Calculated properties

Task: estimate the ωB97M-V//r2SCAN+rVV10 result for the reaction O-GaEt2* + O3 → O-GaEt(OOOEt)* (oxidant's insertion; following O-H* + GaEt3 → O-GaEt2* + C2H6; the grafted Ga is bonded to one O and one OH of the surface) on hydroxylated (101) surface of α-cristobalite SiO<sub>2</sub>, 4.9 OH nm⁻², all single silanols (1.63 nm² cell) (remark: not checked against measurements; a barrierless path may exist; a higher saddle may lie on the way; one determinant describes ozone poorly; the saddle covers only a later part of the step).
Answer: activation energy from the start of the reaction path 0.05 eV and relative energy of the transition state (zero = separated reactants) -0.81 eV

Q: What does HSE06-D3(BJ)//r2SCAN+rVV10 with a CCSD(T) cluster correction give for the etch step (*Ge)SiH(OH)2 + HF(g) → *GeH + SiHF(OH)2(g) (HF breaking the last Si-Ge back bond) on (111) surface of germanium with every outermost atom terminated by a single hydrogen atom (1.25 nm² cell) (remark: r2SCAN+rVV10 missed its lab check on barriers)?
A: The activation barrier relative to the adsorbed reactants is 1.75 eV, the transition state energy E<sub>TS</sub> referenced to the free reactants is 1.35 eV and the E<sub>a</sub>,rev (from adsorbed products) is 2.75 eV.